Relaxed structures from a DFT study of an O vacancy holding one H in amorphous SnO2

They can include metastable forms and reference structures, such as a clean host or a free molecule. Learned potentials proposed many of the starting structures, and made any amorphous part.

A periodic cell (HO103Sn52, charge +1), relaxed in r2SCAN:
156
Lattice="12.7129 0 0 0 12.7129 0 0 0 12.7129" pbc="T T T"
O 3.11 5.021 0.106
O 11.112 11.9 0.058
O 11.111 7.009 0.187
O 3.368 8.308 0.379
O 11.113 2.237 0.494
O 8.659 8.445 0.487
Sn 9.922 0.685 0.596
Sn 0.973 5.257 0.598
O 0.35 8.622 0.714
Sn 12.384 10.575 0.793
O 8.371 11.655 0.753
O 3.768 11.18 0.882
Sn 3.563 3.159 0.96
O 1.49 3.335 0.975
O 5.916 9.695 1.022
O 8.099 1.552 1.115
Sn 7.733 3.501 1.308
O 5.607 3.226 1.514
O 6.468 6.588 1.493
Sn 2.213 12.282 1.548
O 0.523 0.521 1.565
Sn 12.61 2.412 1.74
Sn 10.145 8.058 1.779
O 9.342 6.123 1.901
Sn 1.965 8.567 1.873
O 12.201 4.567 2.01
O 1.768 6.431 2.131
O 1.232 10.555 2.119
O 3.23 1.473 2.233
O 10.97 9.93 2.187
O 9.549 3.451 2.5
Sn 4.846 10.636 2.546
Sn 7.835 12.461 2.509
O 9.942 0.167 2.624
O 5.894 12.331 2.643
O 3.615 4.463 2.782
O 7.235 4.473 3.045
O 3.575 9.062 3.036
Sn 7.673 6.56 3.074
O 8.563 8.405 3.145
Sn 10.654 5.184 3.174
O 11.355 7.108 3.239
O 3.252 11.805 3.359
Sn 5.375 3.909 3.503
O 12.664 2.422 3.674
O 1.159 8.432 3.726
O 8.578 10.979 3.796
Sn 2.27 5.516 3.944
Sn 10.65 11.143 3.867
O 7.796 1.134 3.952
Sn 3.75 0.816 4.127
Sn 9.356 2.437 4.17
O 12.402 11.974 4.157
O 5.709 10.097 4.288
O 5.206 2.159 4.417
O 6.503 7.527 4.439
O 9.029 5.952 4.49
Sn 7.57 9.404 4.622
O 10.666 3.937 4.829
O 0.591 5.835 4.914
Sn 12.424 7.654 4.888
Sn 2.694 8.861 4.919
Sn 12.67 1.004 5.008
O 3.455 6.931 4.963
O 11.314 9.359 5.005
O 10.563 1.263 5.195
O 2.874 4.069 5.233
O 2.087 1.261 5.291
O 5.692 4.804 5.276
O 7.941 2.938 5.531
Sn 6.669 1.223 5.666
O 5.046 12.683 5.653
O 3.156 10.48 5.836
Sn 5.332 6.729 5.903
O 8.838 8.629 5.997
O 10.152 11.392 5.98
O 1.146 8.516 6.242
Sn 5.061 10.686 6.215
O 12.688 2.786 6.375
Sn 9.056 6.667 6.363
O 11.161 6.795 6.376
O 7.065 10.64 6.357
Sn 1.949 2.961 6.492
O 5.212 8.584 6.701
O 8.087 0.314 6.77
Sn 10.989 3.825 6.821
Sn 7.185 4.239 6.814
O 7.136 6.256 6.776
Sn 10.445 9.608 6.814
O 12.23 0.243 6.989
Sn 10.125 0.436 6.971
O 9.246 4.804 7.135
O 6.048 2.43 7.182
H 1.934 4.688 7.615
O 4.491 5.852 7.591
O 9.982 2.328 7.752
O 11.84 8.943 8.091
Sn 7.862 11.358 8.104
O 2.045 1.916 8.16
Sn 2.581 6.217 8.22
O 3.062 8.207 8.206
Sn 1.208 9.136 8.2
O 9.466 7.384 8.341
O 4.604 10.695 8.264
O 11.895 4.785 8.366
Sn 11.507 6.865 8.409
O 9.367 10.083 8.399
O 0.801 7.041 8.549
O 1.529 11.129 8.477
Sn 0.466 0.535 8.71
O 6.879 4.271 8.791
Sn 5.011 8.705 8.781
O 9.634 12.624 8.87
O 6.866 9.71 8.985
O 6.637 12.644 8.974
O 6.345 7.202 9.138
Sn 6.122 2.2 9.182
Sn 5.426 5.417 9.548
O 4.476 1.015 9.616
O 11.855 1.885 9.584
O 4.602 3.493 9.716
Sn 8.157 8.323 9.715
Sn 9.654 1.902 9.808
O 12.208 11.796 9.897
Sn 5.043 11.851 9.866
O 3.457 5.93 9.968
O 7.752 2.18 10.232
Sn 2.938 2.255 10.244
Sn 12.319 3.747 10.185
O 1.708 0.551 10.278
O 1.55 3.697 10.28
O 1.076 9.146 10.303
O 11.414 6.761 10.379
O 10.258 3.832 10.467
Sn 1.454 11.179 10.547
O 4.271 8.456 10.724
O 3.461 11.044 10.814
Sn 10.516 11.366 10.836
O 8.686 6.67 10.941
O 8.858 10.232 10.879
O 9.695 0.549 11.297
O 6.882 8.498 11.422
O 5.972 11.058 11.468
O 5.564 5.925 11.561
Sn 12.544 7.99 11.558
Sn 10.209 5.529 11.741
O 11.503 9.713 11.715
Sn 3.548 6.706 11.814
O 1.377 6.679 11.884
O 12.151 4.675 11.981
O 3.553 1.998 12.105
Sn 4.46 9.859 12.202
Sn 7.272 6.768 12.439
Sn 7.609 10.077 12.518
O 1.236 11.379 12.469
O 8.324 4.762 12.589

A periodic cell (HO103Sn52, charge +1), relaxed in HSE06:
156
Lattice="12.7129 0 0 0 12.7129 0 0 0 12.7129" pbc="T T T"
O 3.116 5.034 0.134
O 11.101 11.883 0.074
O 11.092 7.015 0.18
O 3.36 8.31 0.367
O 11.116 2.217 0.545
O 8.653 8.453 0.499
Sn 9.922 0.678 0.602
Sn 0.973 5.264 0.617
O 0.36 8.614 0.708
O 8.342 11.66 0.743
Sn 12.387 10.556 0.776
O 3.77 11.18 0.874
Sn 3.566 3.166 0.973
O 1.497 3.358 1.005
O 5.906 9.703 0.992
O 8.118 1.564 1.132
Sn 7.737 3.502 1.326
O 0.572 0.546 1.539
O 5.604 3.24 1.527
O 6.492 6.6 1.497
Sn 2.219 12.264 1.543
Sn 12.628 2.411 1.747
Sn 10.135 8.054 1.782
O 9.348 6.127 1.919
Sn 1.965 8.562 1.87
O 12.194 4.572 2.011
O 1.775 6.431 2.144
O 1.23 10.551 2.095
O 3.25 1.48 2.233
O 10.98 9.912 2.181
O 9.531 3.464 2.535
Sn 4.857 10.631 2.532
Sn 7.855 12.448 2.52
O 9.938 0.119 2.608
O 5.923 12.302 2.639
O 3.615 4.455 2.822
O 7.218 4.485 3.043
O 3.564 9.078 3.025
Sn 7.679 6.559 3.082
O 8.562 8.396 3.149
Sn 10.656 5.188 3.181
O 11.344 7.108 3.252
O 3.272 11.817 3.334
Sn 5.375 3.905 3.517
O 12.647 2.405 3.671
O 1.161 8.442 3.721
O 8.59 10.959 3.795
Sn 10.656 11.133 3.852
O 7.815 1.128 3.964
Sn 2.284 5.533 3.962
Sn 3.751 0.818 4.116
O 12.384 11.997 4.147
Sn 9.344 2.464 4.201
O 5.719 10.08 4.272
O 5.205 2.154 4.419
O 9.027 5.955 4.495
O 6.515 7.516 4.454
Sn 7.576 9.394 4.618
O 10.662 3.955 4.845
O 0.602 5.865 4.901
O 3.471 6.948 4.949
Sn 12.427 7.664 4.885
Sn 2.693 8.86 4.906
Sn 12.647 1.008 5.013
O 11.321 9.364 5.001
O 10.551 1.283 5.203
O 2.083 1.27 5.265
O 2.849 4.11 5.29
O 5.687 4.803 5.288
O 7.92 2.944 5.533
O 5.059 12.671 5.63
Sn 6.671 1.215 5.665
O 3.179 10.469 5.809
Sn 5.336 6.728 5.913
O 8.852 8.627 5.988
O 10.186 11.408 5.957
O 1.154 8.524 6.233
Sn 5.069 10.673 6.199
O 7.059 10.619 6.349
O 12.683 2.804 6.364
Sn 9.058 6.669 6.362
O 11.153 6.808 6.384
Sn 1.935 2.94 6.478
O 5.198 8.575 6.707
O 8.085 0.29 6.755
Sn 10.983 3.828 6.832
Sn 7.179 4.243 6.818
O 7.141 6.252 6.771
Sn 10.446 9.626 6.795
O 12.226 0.273 6.998
Sn 10.115 0.436 6.968
O 9.238 4.807 7.126
O 6.069 2.413 7.186
H 1.92 4.718 7.647
O 4.485 5.872 7.603
O 9.99 2.331 7.748
O 2.032 1.918 8.146
O 11.831 8.941 8.061
Sn 7.849 11.341 8.092
Sn 2.577 6.221 8.239
O 3.054 8.201 8.227
Sn 1.197 9.121 8.197
O 4.63 10.682 8.257
O 11.87 4.795 8.376
Sn 11.499 6.881 8.408
O 9.452 7.394 8.351
O 9.387 10.139 8.363
O 0.79 7.048 8.533
O 1.503 11.099 8.48
Sn 0.447 0.551 8.723
O 6.847 4.273 8.78
Sn 5.008 8.698 8.778
O 9.64 12.662 8.866
O 6.89 9.67 8.961
O 6.631 12.615 8.962
O 6.327 7.189 9.144
Sn 6.115 2.204 9.178
O 4.493 1.014 9.639
O 11.855 1.902 9.584
Sn 5.408 5.412 9.552
O 4.594 3.485 9.707
Sn 8.128 8.274 9.716
Sn 9.659 1.893 9.801
Sn 5.036 11.844 9.854
O 12.204 11.813 9.914
O 3.452 5.931 9.983
O 1.722 0.538 10.249
Sn 2.937 2.249 10.245
O 7.757 2.174 10.189
Sn 12.312 3.757 10.186
O 1.534 3.663 10.273
O 1.053 9.139 10.3
O 11.414 6.77 10.375
O 10.263 3.822 10.487
Sn 1.446 11.168 10.535
O 4.289 8.453 10.727
O 3.456 11.035 10.797
O 8.874 10.234 10.877
Sn 10.521 11.367 10.856
O 8.685 6.652 10.957
O 9.723 0.557 11.303
O 6.91 8.484 11.419
O 5.964 11.031 11.435
O 5.565 5.934 11.558
Sn 12.543 7.983 11.562
Sn 10.214 5.527 11.743
O 11.516 9.711 11.717
Sn 3.551 6.703 11.826
O 1.372 6.673 11.905
O 12.154 4.687 11.977
O 3.544 2.039 12.103
Sn 4.453 9.861 12.19
Sn 7.277 6.764 12.446
Sn 7.614 10.076 12.502
O 1.226 11.373 12.452
O 8.336 4.764 12.621

A periodic cell (HO103Sn52, net moment 1 μB), relaxed in r2SCAN:
156
Lattice="12.7129 0 0 0 12.7129 0 0 0 12.7129" pbc="T T T"
O 3.062 5.013 0.105
O 11.01 7.019 0.226
O 11.072 2.184 0.394
O 3.316 8.336 0.415
Sn 9.861 0.632 0.514
Sn 0.975 5.231 0.597
O 8.539 8.408 0.553
O 0.312 8.616 0.723
O 1.426 3.249 0.81
Sn 12.314 10.56 0.756
O 8.272 11.658 0.773
O 3.741 11.197 0.935
Sn 3.505 3.149 0.999
O 8.09 1.535 1.104
O 5.863 9.686 1.069
Sn 7.845 3.483 1.346
O 5.604 3.31 1.429
O 0.474 0.501 1.499
O 6.476 6.358 1.642
Sn 2.161 12.257 1.613
Sn 12.541 2.395 1.671
Sn 10.023 8.021 1.847
Sn 1.913 8.579 1.916
O 12.242 4.575 1.977
O 9.252 6.078 2.016
O 1.801 6.438 2.14
O 1.149 10.548 2.143
O 3.243 1.411 2.21
O 10.902 9.911 2.156
O 9.942 0.068 2.526
O 9.743 3.392 2.493
Sn 4.835 10.63 2.596
Sn 7.843 12.507 2.56
O 3.453 4.251 2.788
O 5.878 12.367 2.767
Sn 10.7 5.194 3.139
O 3.538 9.073 3.072
O 7.41 4.082 3.199
O 8.476 8.338 3.198
Sn 7.545 6.443 3.328
O 11.336 7.114 3.257
Sn 5.373 3.911 3.352
O 3.245 11.787 3.409
O 0.101 2.462 3.587
O 1.144 8.413 3.775
O 8.579 10.991 3.807
Sn 10.666 11.163 3.824
O 7.819 1.255 3.964
Sn 2.327 5.575 3.966
Sn 3.87 0.801 4.08
O 12.422 12.004 4.098
Sn 9.27 2.677 4.28
O 5.619 5.575 4.298
O 5.727 10.073 4.315
O 5.212 2.256 4.458
O 9.012 5.87 4.586
Sn 7.636 9.435 4.708
O 10.76 4.025 4.832
Sn 12.678 1.053 4.919
O 0.597 5.823 4.91
O 6.795 7.6 4.898
Sn 12.396 7.633 4.934
O 10.557 1.296 5.016
Sn 2.677 8.876 4.978
O 11.327 9.363 4.999
O 3.413 6.985 5.077
O 2.162 1.274 5.177
O 3.036 4.258 5.34
Sn 6.747 1.34 5.702
O 5.098 0.049 5.756
O 8.076 2.963 5.845
O 3.179 10.514 5.852
O 10.192 11.409 5.919
Sn 5.374 6.641 6.006
O 8.92 8.591 6.069
O 0.113 2.846 6.236
Sn 5.087 10.67 6.242
O 1.098 8.564 6.277
Sn 2.061 2.945 6.355
Sn 8.877 6.586 6.447
O 11.128 6.73 6.409
O 7.083 10.598 6.402
O 8.117 0.265 6.702
Sn 10.145 0.497 6.828
Sn 11.219 3.95 6.777
O 7.079 5.69 6.8
O 5.157 8.548 6.753
Sn 10.462 9.645 6.814
O 12.281 0.266 6.889
O 6.047 2.618 7.133
O 9.495 4.856 7.382
O 10.381 2.343 7.593
H 1.845 4.706 7.621
O 4.435 5.759 7.595
Sn 7.729 3.837 7.742
Sn 4.403 2.118 8.037
O 2.045 1.869 8.09
O 11.791 8.93 8.12
Sn 7.883 11.379 8.124
Sn 2.515 6.198 8.213
O 3.009 8.188 8.222
Sn 1.161 9.118 8.245
O 4.577 10.706 8.284
O 12.04 4.802 8.419
Sn 11.433 6.857 8.425
O 9.346 7.358 8.401
O 9.427 10.166 8.427
O 1.513 11.136 8.494
O 0.743 7.059 8.59
Sn 0.42 0.469 8.671
Sn 4.943 8.73 8.803
O 9.786 12.645 8.763
O 8.078 2.286 8.922
O 6.857 9.692 9.001
O 6.637 12.604 8.968
O 6.238 7.209 9.118
O 4.143 3.494 9.445
O 6.97 4.508 9.431
O 4.172 0.878 9.556
Sn 5.317 5.412 9.601
Sn 9.782 1.859 9.674
O 11.894 1.86 9.662
Sn 8.025 8.245 9.775
O 12.183 11.747 9.87
Sn 5.095 11.858 9.888
O 3.395 5.982 9.99
Sn 12.266 3.764 10.232
O 1.565 0.566 10.331
O 1.053 9.149 10.334
O 1.477 3.685 10.409
O 11.334 6.771 10.396
Sn 2.772 2.214 10.484
O 10.228 3.85 10.453
Sn 1.444 11.175 10.567
O 4.19 8.506 10.745
Sn 10.444 11.316 10.72
O 3.458 11.109 10.844
O 8.795 10.185 10.906
O 8.602 6.681 11.032
O 9.522 0.542 11.206
O 6.777 8.469 11.495
O 5.946 11.062 11.528
O 5.457 5.987 11.647
Sn 12.487 7.973 11.583
O 11.448 9.684 11.682
Sn 10.152 5.537 11.751
Sn 3.49 6.747 11.846
O 1.332 6.68 11.898
O 12.095 4.718 12.007
O 3.664 1.953 12.175
Sn 4.404 9.888 12.235
Sn 7.552 10.063 12.548
O 1.218 11.323 12.489
O 8.335 4.743 12.616
Sn 7.199 6.751 12.556
O 11.06 11.882 12.647

A periodic cell (HO103Sn52, net moment 1 μB), relaxed in HSE06:
156
Lattice="12.7129 0 0 0 12.7129 0 0 0 12.7129" pbc="T T T"
O 3.06 5.031 0.124
O 10.993 7.032 0.215
O 3.309 8.346 0.397
Sn 9.866 0.639 0.54
O 11.077 2.178 0.466
Sn 0.972 5.247 0.618
O 8.536 8.425 0.558
O 0.32 8.615 0.718
Sn 12.32 10.548 0.748
O 8.254 11.669 0.77
O 1.434 3.283 0.851
O 3.743 11.197 0.919
Sn 3.508 3.164 1.014
O 5.859 9.7 1.032
O 8.104 1.55 1.122
O 5.585 3.32 1.442
Sn 7.854 3.488 1.361
O 0.531 0.532 1.492
O 6.49 6.402 1.64
Sn 2.177 12.25 1.604
Sn 12.57 2.4 1.691
Sn 10.017 8.014 1.848
Sn 1.914 8.58 1.908
O 12.23 4.578 1.991
O 9.262 6.079 2.027
O 1.157 10.551 2.114
O 3.265 1.418 2.211
O 1.801 6.446 2.152
O 10.912 9.894 2.155
O 9.927 0.044 2.535
O 9.708 3.402 2.543
Sn 4.842 10.622 2.574
Sn 7.85 12.491 2.569
O 3.447 4.26 2.81
O 5.896 12.342 2.751
O 3.526 9.086 3.057
O 7.376 4.136 3.17
Sn 10.69 5.188 3.158
O 8.482 8.322 3.2
Sn 7.551 6.434 3.322
O 11.322 7.104 3.268
Sn 5.362 3.908 3.362
O 3.267 11.793 3.38
O 0.052 2.433 3.605
O 1.134 8.436 3.762
O 8.582 10.966 3.807
Sn 10.661 11.139 3.82
O 7.826 1.241 3.976
Sn 2.336 5.59 3.978
Sn 3.882 0.797 4.064
O 12.398 12.001 4.088
Sn 9.289 2.648 4.313
O 5.593 5.545 4.338
O 5.732 10.063 4.292
O 5.215 2.248 4.455
O 9.008 5.87 4.586
Sn 7.629 9.411 4.693
Sn 12.658 1.027 4.929
O 10.747 4.027 4.86
O 0.607 5.851 4.894
O 6.767 7.59 4.859
Sn 12.397 7.639 4.923
O 10.554 1.278 5.049
Sn 2.666 8.874 4.958
O 11.313 9.351 4.99
O 2.159 1.261 5.142
O 3.415 7 5.058
O 2.991 4.27 5.367
O 5.115 0.026 5.714
Sn 6.751 1.315 5.707
O 8.063 2.949 5.842
O 3.195 10.493 5.829
O 10.217 11.401 5.91
Sn 5.382 6.637 6.011
O 8.904 8.57 6.06
O 0.107 2.838 6.235
Sn 5.089 10.653 6.215
Sn 2.047 2.908 6.317
O 1.098 8.571 6.264
Sn 8.895 6.569 6.444
O 11.12 6.753 6.416
O 7.072 10.579 6.382
O 8.118 0.24 6.716
Sn 11.213 3.924 6.796
O 7.094 5.703 6.8
O 5.16 8.537 6.755
Sn 10.445 9.629 6.793
O 12.289 0.27 6.904
Sn 10.142 0.464 6.855
O 6.057 2.568 7.15
O 9.489 4.839 7.373
O 10.382 2.321 7.59
H 1.837 4.744 7.645
O 4.434 5.782 7.603
Sn 7.725 3.828 7.734
Sn 4.388 2.162 8.042
O 2.06 1.872 8.053
O 11.781 8.931 8.091
Sn 7.856 11.333 8.113
Sn 2.517 6.211 8.223
O 3.002 8.194 8.23
Sn 1.147 9.113 8.235
O 4.613 10.702 8.269
O 12.02 4.807 8.422
Sn 11.437 6.87 8.422
O 9.342 7.353 8.404
O 9.428 10.195 8.379
O 1.484 11.115 8.497
O 0.737 7.071 8.574
Sn 0.41 0.482 8.683
Sn 4.94 8.73 8.796
O 9.823 12.662 8.79
O 8.111 2.318 8.938
O 6.876 9.646 8.979
O 6.663 12.563 8.995
O 6.219 7.2 9.125
O 6.913 4.482 9.393
O 4.2 0.904 9.549
O 4.119 3.506 9.459
Sn 5.301 5.422 9.612
Sn 9.8 1.859 9.676
O 11.906 1.889 9.651
Sn 7.999 8.187 9.761
O 12.189 11.778 9.904
Sn 5.084 11.868 9.873
O 3.391 5.998 10.001
Sn 12.269 3.785 10.236
O 1.595 0.562 10.294
O 1.032 9.148 10.325
O 1.467 3.653 10.412
O 11.34 6.779 10.392
Sn 2.78 2.212 10.49
O 10.247 3.851 10.478
Sn 1.437 11.166 10.558
O 4.212 8.511 10.742
O 3.453 11.107 10.822
Sn 10.455 11.352 10.755
O 8.815 10.232 10.9
O 8.6 6.663 11.042
O 9.572 0.574 11.231
O 6.816 8.469 11.48
O 5.938 11.047 11.492
O 5.458 6.012 11.649
Sn 12.483 7.977 11.583
O 11.465 9.697 11.688
Sn 10.159 5.538 11.758
O 1.326 6.686 11.919
Sn 3.489 6.75 11.857
O 12.104 4.734 12.01
O 3.646 1.983 12.184
Sn 4.403 9.897 12.216
Sn 7.564 10.078 12.52
O 1.204 11.334 12.471
O 8.355 4.748 12.645
Sn 7.208 6.77 12.564
O 11.053 11.878 12.686

A periodic cell (HO103Sn52, charge -1), relaxed in r2SCAN:
156
Lattice="12.7129 0 0 0 12.7129 0 0 0 12.7129" pbc="T T T"
O 3.085 5.032 0.043
O 11.139 11.962 0.087
O 11.104 7.068 0.207
O 3.362 8.302 0.342
O 11.139 2.271 0.458
O 8.681 8.503 0.477
Sn 9.941 0.734 0.631
Sn 0.985 5.272 0.576
O 0.367 8.663 0.718
Sn 12.394 10.605 0.804
O 8.439 11.65 0.793
O 3.761 11.16 0.88
Sn 3.596 3.208 0.965
O 5.925 9.706 1.024
O 8.122 1.571 1.124
O 1.52 3.397 1.123
Sn 7.742 3.519 1.329
O 5.656 3.199 1.493
O 6.452 6.674 1.465
Sn 2.25 12.325 1.543
O 0.597 0.618 1.639
Sn 12.586 2.474 1.757
Sn 10.138 8.111 1.787
O 9.346 6.164 1.887
Sn 1.993 8.619 1.866
O 12.217 4.585 2.088
O 1.752 6.477 2.08
O 1.24 10.612 2.135
O 10.993 9.983 2.226
O 3.273 1.529 2.253
O 9.528 3.505 2.491
Sn 4.857 10.658 2.546
Sn 7.875 12.438 2.535
O 5.943 12.324 2.585
O 9.969 0.275 2.69
O 3.745 4.621 2.651
O 7.205 4.558 3.012
Sn 7.663 6.598 3.042
O 3.6 9.076 3.04
O 8.542 8.449 3.13
Sn 10.631 5.223 3.21
O 11.341 7.162 3.231
O 3.301 11.866 3.342
Sn 5.38 3.916 3.488
O 11.947 2.13 3.57
O 1.186 8.473 3.717
Sn 2.243 5.53 3.849
O 8.651 10.992 3.852
O 7.897 1.103 3.958
Sn 9.64 2.268 4.03
Sn 10.715 11.122 3.97
Sn 3.716 0.88 4.176
O 5.757 10.136 4.273
O 12.413 12.019 4.311
O 5.263 2.147 4.376
O 6.506 7.532 4.434
O 9.043 5.999 4.46
Sn 7.589 9.409 4.649
O 2.514 3.837 4.768
O 10.665 3.975 4.844
O 0.578 5.897 4.852
O 3.47 6.89 4.93
Sn 12.44 7.687 4.875
Sn 2.72 8.813 4.953
O 11.311 9.373 5.034
Sn 12.687 1.079 5.133
O 2.043 1.239 5.314
O 5.66 4.759 5.281
O 10.586 1.349 5.476
O 8.041 2.919 5.465
Sn 6.763 1.237 5.632
O 5.095 12.705 5.642
O 3.178 10.489 5.765
Sn 5.36 6.696 5.897
O 8.852 8.595 5.994
O 10.178 11.359 6.099
O 1.131 8.521 6.24
Sn 5.068 10.711 6.197
O 0.093 2.839 6.327
Sn 9.099 6.624 6.36
O 11.172 6.86 6.383
O 7.071 10.613 6.379
Sn 2.178 3.086 6.587
O 5.202 8.585 6.644
O 7.186 6.201 6.728
O 8.105 0.271 6.816
Sn 11.012 3.713 6.815
Sn 7.255 4.18 6.783
H 3.854 2.86 6.906
Sn 10.438 9.545 6.872
O 12.216 0.286 7.137
Sn 10.124 0.383 7.126
O 9.305 4.763 7.141
O 6.159 2.388 7.183
O 4.589 5.854 7.575
O 9.976 2.296 7.899
Sn 2.474 5.942 8.039
O 3.044 8.073 8.131
Sn 7.829 11.338 8.149
O 11.827 8.937 8.151
Sn 1.234 9.029 8.246
O 4.555 10.691 8.23
O 9.463 7.327 8.342
O 1.798 2.056 8.356
O 11.883 4.739 8.381
Sn 11.505 6.833 8.43
O 9.256 9.95 8.423
O 1.548 11 8.515
O 0.767 7.016 8.621
Sn 4.929 8.662 8.717
O 6.874 4.254 8.767
Sn 0.401 0.643 8.858
O 6.769 9.747 9.024
O 9.583 12.517 8.98
O 6.603 12.652 8.983
O 6.357 7.228 9.101
Sn 6.088 2.198 9.184
Sn 5.399 5.422 9.472
O 4.432 1.004 9.608
O 4.583 3.486 9.724
Sn 8.11 8.344 9.668
O 11.787 1.917 9.781
Sn 5.013 11.83 9.849
Sn 9.608 1.988 9.919
O 3.428 5.929 9.87
O 12.196 11.807 9.932
Sn 12.293 3.807 10.245
O 7.69 2.18 10.291
Sn 2.892 2.261 10.258
O 1.718 0.501 10.355
O 11.379 6.749 10.411
O 1.072 9.114 10.376
O 1.499 3.697 10.547
O 10.216 3.909 10.52
Sn 1.45 11.146 10.547
O 4.248 8.455 10.684
O 3.461 11.019 10.827
O 8.657 6.716 10.943
O 8.825 10.306 10.887
Sn 10.49 11.415 10.866
O 9.657 0.587 11.35
O 6.859 8.536 11.425
O 5.536 5.936 11.5
O 5.96 11.096 11.488
Sn 12.511 8.011 11.573
Sn 3.487 6.71 11.706
O 11.473 9.749 11.748
Sn 10.168 5.59 11.789
O 1.338 6.689 11.863
O 3.531 2.02 12.127
O 12.099 4.706 12.062
Sn 4.481 9.837 12.191
Sn 7.209 6.781 12.394
Sn 7.609 10.109 12.523
O 1.229 11.417 12.476
O 8.299 4.794 12.597

A periodic cell (HO103Sn52, charge -1), relaxed in HSE06:
156
Lattice="12.7129 0 0 0 12.7129 0 0 0 12.7129" pbc="T T T"
O 3.082 5.046 0.068
O 11.133 11.927 0.075
O 11.072 7.054 0.199
O 3.341 8.309 0.335
O 8.661 8.492 0.496
Sn 9.954 0.706 0.632
O 11.14 2.247 0.551
Sn 0.97 5.269 0.592
O 0.356 8.636 0.721
Sn 12.391 10.575 0.784
O 8.383 11.654 0.767
O 3.775 11.182 0.876
Sn 3.585 3.211 0.971
O 5.904 9.706 0.991
O 1.512 3.395 1.078
O 8.154 1.568 1.161
Sn 7.743 3.501 1.351
O 0.608 0.582 1.522
O 5.651 3.205 1.511
O 6.484 6.64 1.494
Sn 2.242 12.286 1.549
Sn 12.638 2.433 1.776
Sn 10.127 8.096 1.789
O 9.356 6.146 1.92
Sn 1.979 8.6 1.862
O 12.207 4.598 2.043
O 1.76 6.462 2.097
O 1.234 10.586 2.115
O 10.995 9.957 2.205
O 3.252 1.535 2.265
Sn 4.87 10.654 2.536
Sn 7.905 12.433 2.545
O 9.982 0.141 2.639
O 9.532 3.49 2.561
O 5.981 12.29 2.609
O 3.726 4.587 2.676
O 7.204 4.519 3.039
O 3.58 9.095 3.022
Sn 7.683 6.569 3.072
O 8.547 8.416 3.141
Sn 10.673 5.224 3.203
O 11.329 7.164 3.249
O 3.313 11.871 3.329
Sn 5.365 3.91 3.507
O 12.392 2.33 3.665
O 1.182 8.462 3.712
O 8.643 10.964 3.831
Sn 2.237 5.537 3.874
Sn 10.718 11.175 3.902
O 7.875 1.113 3.986
Sn 3.693 0.882 4.171
Sn 9.419 2.461 4.217
O 5.75 10.095 4.263
O 12.416 12.071 4.254
O 5.236 2.144 4.397
O 9.05 5.98 4.482
O 6.526 7.512 4.455
Sn 7.595 9.4 4.633
O 0.56 5.914 4.836
O 2.572 3.907 4.856
O 10.678 3.998 4.876
O 3.477 6.909 4.914
Sn 12.433 7.703 4.883
Sn 2.712 8.814 4.927
O 11.333 9.401 5.011
Sn 0 1.096 5.135
O 10.575 1.344 5.326
O 5.672 4.771 5.29
O 2.082 1.247 5.359
O 7.942 2.957 5.512
O 5.075 12.681 5.638
Sn 6.699 1.215 5.655
O 3.194 10.463 5.76
Sn 5.348 6.699 5.907
O 8.876 8.622 5.989
O 10.206 11.424 6.003
O 1.146 8.516 6.228
Sn 5.072 10.678 6.187
O 0.098 2.86 6.398
Sn 9.091 6.654 6.363
O 11.159 6.845 6.402
O 7.063 10.615 6.353
Sn 2.176 3.064 6.606
O 7.181 6.232 6.743
O 5.196 8.572 6.66
O 8.093 0.279 6.777
Sn 11.051 3.793 6.85
Sn 7.215 4.229 6.839
Sn 10.457 9.632 6.817
Sn 10.117 0.434 7.039
H 3.837 2.942 6.995
O 12.206 0.315 7.104
O 9.284 4.789 7.13
O 6.159 2.392 7.208
O 4.589 5.855 7.588
O 10.007 2.34 7.818
Sn 2.459 5.947 8.062
O 11.824 8.954 8.083
Sn 7.832 11.332 8.111
O 3.039 8.068 8.16
Sn 1.23 9.021 8.236
O 4.602 10.657 8.237
O 1.826 1.989 8.348
O 11.858 4.792 8.423
Sn 11.486 6.895 8.437
O 9.43 7.386 8.364
O 9.368 10.134 8.371
O 1.535 10.981 8.51
O 0.744 7.039 8.612
Sn 4.928 8.64 8.725
Sn 0.385 0.634 8.843
O 6.842 4.265 8.799
O 9.61 12.665 8.93
O 6.847 9.672 8.953
O 6.599 12.606 8.958
O 6.319 7.196 9.135
Sn 6.075 2.202 9.199
Sn 5.357 5.41 9.501
O 4.453 0.993 9.64
O 11.786 1.923 9.731
O 4.568 3.469 9.732
Sn 8.068 8.259 9.695
Sn 5.01 11.818 9.839
Sn 9.62 1.929 9.856
O 3.415 5.934 9.897
O 12.181 11.803 9.918
O 7.709 2.157 10.229
Sn 12.278 3.796 10.24
O 1.694 0.48 10.347
Sn 2.875 2.232 10.259
O 11.347 6.783 10.409
O 1.043 9.107 10.362
O 1.48 3.66 10.493
O 10.215 3.865 10.53
Sn 1.435 11.13 10.532
O 4.264 8.453 10.698
O 3.453 11.015 10.808
O 8.839 10.291 10.877
Sn 10.494 11.399 10.871
O 8.637 6.661 10.966
O 9.691 0.584 11.348
O 6.885 8.503 11.428
O 5.955 11.044 11.44
O 5.528 5.938 11.523
Sn 12.504 7.998 11.577
Sn 3.48 6.71 11.729
O 11.477 9.731 11.742
Sn 10.17 5.564 11.779
O 1.327 6.682 11.886
O 12.099 4.72 12.03
O 3.535 2.052 12.119
Sn 4.457 9.847 12.185
Sn 7.208 6.759 12.422
Sn 7.611 10.095 12.507
O 1.237 11.343 12.459
O 8.313 4.772 12.641
